Computed values

With r²SCAN, we obtain for Y4Pt3Si (Pmm2) a Vzz(Si) of -1.49 ×10²¹ V/m² and a η of the EFG at Si of 0.54.
With r²SCAN, we obtain for AlSr3Si3 (C2/m) a Vzz(Al) of 0.62 ×10²¹ V/m², a η of the EFG at Al of 0.99, an unsigned quadrupole coupling constant (QCC) of Al of 2.20 MHz and a highest pure quadrupole resonance frequency of aluminum of 0.583 MHz.